First-principles data

* Tl3Sb2AsTe6 (space group C2/m): SOGGA E_form -0.2 eV per atom
* thortveitite-type scandium pyrogermanate, W replacing Ge, substitution level 1/6: DFT (PBEsol) (remark: doubtful: two programs disagree under PBEsol) substitution energy 1.5 eV
* Ca3Sc2HfAs6 (space group C2/m), (010) surface, 17.7 Å film: r²SCAN+SOC WF 4.2 eV
* RhCo3 (0001) surface (space group P63/mmc), film 6.1 angstroms in thickness: r2SCAN meta-GGA (remark: doubtful) total magnetic moment per atom 1.7 μB/atom
* ScCoFeGe2 (100) surface (space group I-4m2), film 3.9 angstroms in thickness: HISS theoretical band-gap energy 0.0 eV
* SnSi5C4Ge2 (space group Pmm2), neutral Ge-on-Sn antisite defect, vs. pure elements, 48 atoms/cell: r2SCAN meta-GGA E_form -0.7 eV
* Fe3Si (space group Fm-3m), Al substituting for Fe (next to 8 Fe), 1 in 24: PBEsol+DMFT largest long-lived d-shell local moment in the paramagnetic state 2.369 Bohr magnetons, max. d-shell μ_inst 2.627 Bohr magnetons
* Pt4Cu (space group R-3m): MEAM (force field) bulk modulus K 243 GPa
* Hf2MoN3 (space group P-6m2), neutral N vacancy (site 2 of 3), 48-atom cell, from the pure elements: r2SCAN meta-GGA (remark: doubtful) E_form 1.1 eV
* Rh5Ni (110) surface (space group P4/mmm), film 3.8 angstroms in thickness: HSE06 hybrid DFT WF 5.2 eV
* WAlO4 (space group Cmmm): DFT-LDA DOS within ~0.2 eV of E_F 0.204 states/eV per atom
* La4Ag3Sn (space group I4/mmm), Bi replacing Sn, substitution level 1/4: SevenNet-0 (machine-learned potential) substitution energy -0.3 eV
* BaGe7As12 (space group R-3): SevenNet-l3i5 (machine-learned potential) elastic stiffness constant C44 10.48 GPa, ω_max(Γ) of the simulation cell 221.7 1/cm, Voigt-Reuss-Hill Poisson ratio ν_VRH 0.300, longitudinal sound speed in the polycrystalline material 2.858 km s⁻¹, polycrystalline transverse sound velocity 1.529 km s⁻¹, elastic-constant Debye temperature T_D 172.6 K
* CuBiHfS4 (space group Imma): HSE06 hybrid DFT theoretical largest E_g near the Fermi energy 1.259 eV, theoretical energy separation between the highest filled and lowest empty states 1.259 eV
* Ca4Zn3Sn (space group R-3m), (10-10) surface, 7.5 Å film: r²SCAN+SOC (remark: doubtful: it includes the strain energy of another functional's geometry) E_surf 0.8 J m⁻²
* HfCrSi (space group Pnma), (010) surface, 5.1 Å film: r2SCAN meta-GGA (remark: doubtful) DOS within ~0.2 eV of E_F 0.683 states/eV per atom, spin polarization around the Fermi energy 38.61 %, highest spin moment of any atom 3.475 Bohr magnetons
* RhCo (space group P4/mmm): BEEF-vdW (remark: without LO-TO splitting) ω_max(Γ) 205 1/cm
* SnGe4 (space group Cm), Al replacing Sn (site 1 of 2), substitution level 1/6: PET-OMAD-S (machine-learned potential) substitution energy 0.0 eV
* Ge4SSe3 (space group P21), P substituting for S, 1 in 4: r²SCAN+rVV10 cell length a 7.415 Å, cell length b 4.579 Å, unit-cell edge length c 11.39 Å, average distance from the dopant site to its 3 nearest neighbors 2.405 Å, per-atom volume change ΔV/V_0 -1.063 %
* MgZr3Sc3Sn (space group Pm): SCAN+rVV10 theoretical band-gap energy 0.0 eV
* alpha-NbPd3, Re replacing Pd (site 1 of 2), substitution level 1/27: r2SCAN meta-GGA substitution energy 1.3 eV
* Li2SnGeS4 (space group Cm), neutral Ge vacancy, simulation box of 32 atoms: rev-vdW-DF2 theoretical largest E_g near the Fermi energy 0.635 eV, theoretical energy separation between the highest filled and lowest empty states 0.635 eV
* TaIrCoAl (space group P4mm), neutral Al vacancy, 32-atom cell, from the pure elements: HSE06 hybrid DFT (remark: doubtful: it includes the strain energy of another functional's geometry) E_form 4.3 eV
* MgZrPtPd (space group F-43m): EAM (force field) (remark: without LO-TO splitting) ω_max(Γ) 312 1/cm